[DFT (PBEsol)] LaVO₄ (I4₁/a), neutral La vacancy (Vac_La), 48-atom cell: total spin magnetic moment of the cell = 3 Bohr magnetons, largest local spin magnetic moment μ_spin = 0.213 Bohr magnetons
[r2SCAN-L] AuAg₁₄Bi (Amm2), neutral Ag vacancy (V_Ag) (site 1 of 7), 32-atom cell, from the pure elements (remark: doubtful: it includes the strain energy of another functional's geometry): energy of formation = 0.74 eV
[r2SCAN meta-GGA] (001) Ti₄W surface (P2₁/m), 20.7 Å film: surface energy per unit area = 2.07 J m-2
[WC] ErPdGa (Pnma): magnetic moment = 0.83 μ_B/atom
[DFT (PBEsol)] (100) Ce₂Pd₂In surface (P4/mbm), 3.8 Å film: mean nearest-neighbour distance = 2.718 Å, height difference between the highest and lowest nuclei in the film = 2.674 Å, closest atom–atom distance = 2.694 Å
[r2SCAN meta-GGA] (10-10) PdAgSn₂ surface (P-3m1), 10.8 Å film: work function φ = 4.31 eV
[DFT (PBEsol)] (100) Sc₅Fe surface (C2/m), 20.4 Å film: work function φ = 3.14 eV
[PBEsol+DMFT] Ru3Al2B2 (Cmmm): maximum PM-phase persistent d-shell moment = 0.106 Bohr magnetons, largest unscreened (instantaneous) d-shell local moment = 1.488 Bohr magnetons, quasiparticle mass enhancement = 1.143
[r2SCAN+SOC] RuAl2 (I4/mmm), Pb substituting for Ru, 11.1% Pb: calculated HOMO-LUMO gap = 0.000 eV
[r2SCAN meta-GGA] V₂AgO₆ (P-1), neutral Ag vacancy (Vac_Ag), 36-atom cell, from the pure elements (remark: doubtful: it includes the strain energy of another functional's geometry): energy of formation = 2.43 eV
[HSE06 hybrid DFT] YZnGa5 (P4/mmm), Sn substituting for Ga (11-fold site), 1 in 20: substitutional energy = 0.42 eV
[r2SCAN meta-GGA] NiSe (P-3m1): N(E) within ~0.2 eV of E_F = 0.836 states/eV per atom, average electron speed at the Fermi level = 3.686 10⁵ m/s
[PET-OMat-S (machine-learned potential)] MgZnSiO₄ (Pmc2₁), Ag substitutional on Mg (Ag_Mg), 1 in 4: substitutional energy = 6.35 eV
[DFT (PBEsol)] Mn₂Rh₃Ge, slab cut parallel to the (010) plane, about 13 Å thick (on the ordered crystal's own axes), with Cr for the outermost Mn: work function φ = 4.69 eV
[DFT (PBEsol)] (100) BaAuSn₃ surface (I4mm), 10.0 Å film (remark: doubtful): N(E) within ~0.2 eV of E_F = 0.294 states/eV per atom
[SCAN] BiSbTe (Pnma), neutral Bi vacancy (V_Bi), 24-atom cell: calculated HOMO-LUMO gap = 0.000 eV